Simulation summary

Q: What does HSE06 give for interstitial O near the interface of monoclinic HfO2(001) on amorphous SiO2 (0.1 Å into the monoclinic HfO2 from interface 1, bonded to 1 O at charge +2, bonded to 2 Si at charge -2) (remark: one site in one model; a metastable level; includes a wider rearrangement of the stack; the defect moves or rebonds away from this site; not converged with the cell's size; its depth differs with its charge; this method missed its lab check)?
A: The Et − EV (+2/+1, m-HfO₂) is 2.72 eV, the (+2/+1) charge-state transition energy measured downward from the bottom of the monoclinic HfO₂ conduction band is 2.96 eV, the (+2/+1) charge transition level above the VBM of amorphous SiO₂ is 3.27 eV, the Ec − E(+2/+1), amorphous SiO₂ is 4.20 eV, the Et − EV (+1/0, m-HfO₂) is 1.37 eV and the (+1/0) charge-state transition energy measured downward from the bottom of the monoclinic HfO₂ conduction band is 4.31 eV.